- In1 N2 Pb1 Ti4 (P-6m2, no. 187): PET-MAD-S 1.6 (machine-learned potential) bulk modulus 113 GPa
- K1 Se4 Ta1 Tl2 (I-42m, no. 121), lattice parameters set to RbTl2TaSe4 values: PBEsol bulk modulus 17 GPa
- Ru4 Ta3 Zn1 (R-3m, no. 166), lattice parameters set to V3Ru4Zn values: r2SCAN bulk modulus 442 GPa
- 1T-hafnium disulphide (P-3m1, no. 164): r²SCAN+D3(BJ) bulk modulus 40 GPa; vs experimental value: bulk modulus 31.9 GPa
- C1 Mn2 (P-3m1, no. 164): SevenNet-0 (machine-learned potential) bulk modulus 244 GPa
- B1 Li1 Se2 (I-42d, no. 122): PET-OMat-S (machine-learned potential) bulk modulus 53 GPa
- Ca1 Mg1 Rb2 Sb2 (P-4m2, no. 115): PBEsol bulk modulus 21 GPa
- SrCa3Au4 (P3m1): PET-OMat-S (machine-learned potential) bulk modulus 29 GPa
- Cu2 Ir1 Ni4 (C2/m, no. 12): r2SCAN bulk modulus 225 GPa
- hcp Cu (P63/mmc): LDA bulk modulus 185 GPa; vs experimental value: Cu (Fm-3m): bulk modulus 140 GPa (cold-drawn)
- Co2 Ru1 Si4 W2 (P3m1, no. 156): r2SCAN bulk modulus 216 GPa
- Ru2SiGe (P21): r2SCAN bulk modulus 202 GPa